Calculated properties

tetragonal ordered Cd0.8Zn0.2Te(100) surface (I-4), 5.1-Å-thick slab; r2SCAN+D4; E_vac − E_CBM: 3.63 eV
hexagonal BaRh3Ge2 (P6/mmm), aluminum incorporated on the germanium sublattice (Al_Ge), 1 in every 12 substituted; optPBE-vdW (remark: doubtful: it includes the strain energy of another functional's geometry); energy of substitution: -0.26 eV